Simulation summary

Within LDA, rhombohedral NiSi2Sr (R-3m, no. 166) is found to have a density of states N(E) averaged over approximately E_F ± 0.4 eV of 0.367 states/eV per atom.
MgCdS2 (Pmc21) was studied in HISS, where its calculated bandgap equals 3.8 eV.
Within HSE06, a neutral Fe vacancy defect in tetragonal Co3Fe2 (I4/mmm, no. 139) (25-atom supercell) is found to have a density of states N(E) averaged over approximately E_F ± 0.4 eV of 0.238 states/eV per atom, a spin polarisation in the vicinity of the Fermi level of -8.94 %, a net spin magnetic moment per cell of 55.26 Bohr magnetons and a highest spin moment of any atom of 3.220 Bohr magnetons.
Within HSE06, the (110) surface plane of baddeleyite-type HfO2 (film thickness 10.8 Å) is found to have an electron affinity χ of 1.5 eV. Experiment gives HfO2 (phase not stated) an electron affinity of 2.5 eV.